Computed values

compound  case  theory  remark  result
the reaction Mo((CH3)3CN)2(N(CH3)2)2* → Mo((CH3)3CN)2(N(CH3)2)* + N(CH3)2* on Mo(321) precovered with 5.4 Al per nm²  1.67 nm² cell  RPBE//rev-vdW-DF2  the reactant is unbound in this method, so this means little; the top lies below the separated reactants or products  activation energy from the adsorbed reactant -0.02 eV
Al(CH3CH(CH2)CH3)3F(a) → Al(CH3CH(CH2)CH3)3(a) + F(a) on Al-terminated D0_23-type ZrAl3(110)  -  RPBE//rev-vdW-DF2  only an estimate, as no saddle converged; a reactant or product has no intact minimum  activation energy from the adsorbed reactant 0.76 eV
the reaction H2* → 2 H* on Si-terminated NiSi2(111) precovered with 9.5 Cl per nm²  1.15 nm² cell  r²SCAN+rVV10//rev-vdW-DF2  the same calculation in rev-vdW-DF2 missed its lab check on clean surfaces' barriers; the surface itself rearranges; DFT didn't follow the whole path  activation energy from the adsorbed reactant 0.94 eV; reverse Ea relative to isolated adsorbed products 1.26 eV; saddle-point energy with respect to the gaseous reactant 0.89 eV; difference in gas-referenced transition-state energy between the covered and clean surfaces (covered − clean) 0.15 eV
the reaction Al(acac)(CH3)2* → Al(CH3)2* + acac* on Al/Cu-terminated η2-CuAl(001) (axes b < c < a)  acac: acetylacetonate  RPBE//rev-vdW-DF2  only an estimate, as no saddle converged  activation energy from the adsorbed reactant 1.17 eV; saddle-point energy with respect to the gaseous reactant 0.85 eV
the reaction HF* → F* + H* on Al-terminated RuAl(100) precovered with 14.9 F per nm²  1.07 nm² cell  r²SCAN+rVV10//rev-vdW-DF2  the same calculation in rev-vdW-DF2 missed its lab check on clean surfaces' barriers; the surface itself rearranges; the layer rearranges into a higher form than its reference, and a lower one may exist  activation energy from the adsorbed reactant 0.56 eV; reverse Ea relative to isolated adsorbed products 1.76 eV; saddle-point energy with respect to the gaseous reactant 0.19 eV
the reaction Ni(EtCp)* → Ni(cyclo[C(CHCH3)CHCHCHCH])* + H* on Ni/Si-terminated NiSi(010) (axes b < a < c)  -  rev-vdW-DF2  this method missed its lab check; the barrier may be too low, as DFT didn't follow the whole path  activation energy from the adsorbed reactant 0.69 eV
reaction HCOOH* → HCO* + OH* on Ir(111) precovered with 1.9 acac per nm²  1.61 nm² cell, acac: acetylacetonate  rev-vdW-DF2  this method missed its lab check on clean surfaces' barriers  activation energy from the adsorbed reactant 0.29 eV; reverse Ea relative to isolated adsorbed products 0.36 eV
reaction Al(C2H5)(Cp)* → Al(Cp)* + C2H5* on Al-terminated NiAl(100)  -  rev-vdW-DF2  this method missed its lab check; an adsorbate's ring lies on the surface, and has nearly left its metal  activation energy from the adsorbed reactant 0.61 eV
decomposition of SiBrCl2* into SiBrCl* and Cl* over the Mo/Si-terminated (110) facet of MoSi2 in its tetragonal phase  -  rev-vdW-DF2  this method missed its lab check  activation energy from the adsorbed reactant 0.12 eV
reaction Al(iPr-amd)(CH3)2* → Al(CH3)2* + iPr-amd* on Al/Cu-terminated θ-CuAl2(101)  iPr-amd: N,N'-diisopropylacetamidinate  optB88-vdW//rev-vdW-DF2  the same calculation in rev-vdW-DF2 missed its lab check  activation energy from the adsorbed reactant 0.19 eV; saddle-point energy with respect to the gaseous reactant -0.95 eV
NH* dissociation into H* and N* on Ru(10-15) with 8.9 preadsorbed NH per nm²  surface cell area 1.35 nm²  RPBE//rev-vdW-DF2  the layer rearranges into a higher form than its reference, and a lower one may exist  activation energy from the adsorbed reactant 0.90 eV; reverse Ea relative to isolated adsorbed products 0.89 eV; difference in gas-referenced transition-state energy between the covered and clean surfaces (covered − clean) 1.37 eV
the reaction Sc(Me-amd)3* → Sc(Me-amd)2* + Me-amd* on Al/Sc-terminated Al3Sc(111) precovered with 2.5 CH3CH(CH2)CH3 per nm²  2.03 nm² cell, Me-amd: N,N'-dimethylacetamidinate  r²SCAN+rVV10//rev-vdW-DF2  the same calculation in rev-vdW-DF2 missed its lab check on clean surfaces' barriers  activation energy from the adsorbed reactant 1.24 eV; saddle-point energy with respect to the gaseous reactant -0.82 eV; difference in gas-referenced transition-state energy between the covered and clean surfaces (covered − clean) 1.69 eV
reaction HfCp2Cl2* → Hf(cyclo[CCHCHCHCH])CpCl2* + H* on Si-terminated HfSi(210) (axes b < c < a)  -  RPBE//rev-vdW-DF2  -  activation energy from the adsorbed reactant 1.04 eV; saddle-point energy with respect to the gaseous reactant 0.83 eV
reaction Si3H8* → SiH3SiH2SiH2* + H* on Si-terminated tetragonal WSi2(112) precovered with 9.6 CO per nm²  surface cell area 1.24 nm²  r²SCAN+rVV10//rev-vdW-DF2  the same calculation in rev-vdW-DF2 missed its lab check on clean surfaces' barriers; the surface itself rearranges; the layer rearranges into a lower form than its reference; the layer has a lower arrangement that the search missed; counts from the reactant's rearranged layer; the top may be too high, as its layer is in a higher form than the reactant's; the search may have missed a lower arrangement of the layer; may include a further rebuilding of the surface; the layer is metastable; only an estimate, as no saddle converged; the top lies below the separated reactants or products  activation energy from the adsorbed reactant 1.22 eV
bond-breaking step that turns adsorbed CH3CC into adsorbed CH2CC plus hydrogen adatom on Si/Ti-terminated Ti5Si3(0001)  -  r²SCAN+rVV10//rev-vdW-DF2  the same calculation in rev-vdW-DF2 missed its lab check; run without spin, with rev-vdW-DF2's change with spin added; the program warned about an electronic state  activation energy from the adsorbed reactant 1.51 eV
reaction Rh(EtCp)(CO)2* → Rh(cyclo[C(CHCH3)CHCHCHCH])(CO)2* + H* on Rh(111) precovered with 10.2 O per nm²  surface cell area 1.57 nm²  r²SCAN+rVV10//rev-vdW-DF2  the same calculation in rev-vdW-DF2 missed its lab check on clean surfaces' barriers; the barrier may be far too high, as the path may not begin at the reactant's lowest pose; the slab's lower magnetic state isn't used  activation energy from the adsorbed reactant 1.42 eV; saddle-point energy with respect to the gaseous reactant -1.75 eV; difference in gas-referenced transition-state energy between the covered and clean surfaces (covered − clean) 1.65 eV
Al(CH3)2Cl* → Al(CH3)Cl* + CH3* on Al-terminated Al3Ti(110) with 17.1 preadsorbed Al atoms/nm²  surface cell area 1.4 nm²  optB88-vdW//rev-vdW-DF2  the same calculation in rev-vdW-DF2 missed its lab check on clean surfaces' barriers; the barrier may be too high, as the path starts above the reactants' lowest state  activation energy from the adsorbed reactant 0.46 eV; saddle-point energy with respect to the gaseous reactant -0.58 eV
the reaction SiH3Cl* → SiH2Cl* + H* on Si-terminated Mo3Si(110) precovered with 3.7 N(CH3)2 per nm²  1.35 nm² cell  rev-vdW-DF2  this method missed its lab check on clean surfaces' barriers; an adsorbed state may be short-lived; the layer rearranges into a higher form than its reference, and a lower one may exist; the search may have missed a lower arrangement of the layer  activation energy from the adsorbed reactant 0.30 eV
the reaction Mo((CH3)3CN)2(N(CH3)2)2* → Mo(CH3C(CH2)(CH3)N)((CH3)3CN)(N(CH3)2)2* + H* on Si-terminated Mo5Si3(110)  -  optB88-vdW//rev-vdW-DF2  the same calculation in rev-vdW-DF2 missed its lab check; the barrier may be too low, as DFT didn't follow the whole path  activation energy from the adsorbed reactant 1.17 eV; saddle-point energy with respect to the gaseous reactant -1.27 eV
detachment of C6H6 from surface-bound W(C6H6), with both C6H6 and W staying adsorbed, on W(110)  -  RPBE//rev-vdW-DF2  an adsorbate's ring lies on the surface, and has nearly left its metal  activation energy from the adsorbed reactant 0.36 eV
reaction Ti(N(CH3)2)4* → Ti(N(CH3)2)3* + N(CH3)2* on Si-terminated C54-TiSi2(111) precovered with 8.8 Si per nm²  surface cell area 1.82 nm²  optB88-vdW//rev-vdW-DF2  the same calculation in rev-vdW-DF2 missed its lab check on clean surfaces' barriers; the barrier may be far too high, as the path may not begin at the reactant's lowest pose; the search may have missed a lower arrangement of the layer  activation energy from the adsorbed reactant 0.42 eV; saddle-point energy with respect to the gaseous reactant -1.38 eV
the reaction SiH2Cl2* → SiHCl2* + H* on Co/Si-terminated CoSi(100) precovered with 4.3 PF3 per nm²  1.17 nm² cell  optB88-vdW//rev-vdW-DF2  the same calculation in rev-vdW-DF2 missed its lab check on clean surfaces' barriers  activation energy from the adsorbed reactant 0.17 eV; reverse Ea relative to isolated adsorbed products 0.32 eV; saddle-point energy with respect to the gaseous reactant -0.73 eV; difference in gas-referenced transition-state energy between the covered and clean surfaces (covered − clean) 0.54 eV
surface reaction Al(CH3)F_ads → AlF_ads + CH3_ads over Pt(111)  -  optB88-vdW//rev-vdW-DF2  the same calculation in rev-vdW-DF2 missed its lab check; a bond is so stretched that an adsorbate may be little more than its pieces; the top lies below the separated reactants or products  activation energy from the adsorbed reactant -0.01 eV
dissociation of surface-bound cyclo[C(CH2CH3)CH2CH2CH2CH] into cyclo[C(CH2CH3)CH2CH2CHCH]* and H* on Ni2Al3(10-11) terminated by Al  -  r²SCAN+rVV10//rev-vdW-DF2  the same calculation in rev-vdW-DF2 missed its lab check  activation energy from the adsorbed reactant 1.00 eV; saddle-point energy with respect to the gaseous reactant -0.60 eV